First-principles data

Pb1 S2 Sn1 in R-3m, No. 166, (10-10)-oriented surface, 4.8-Å-thick slab by GGA-PBEsol => calculated smallest direct gap 0.889 eV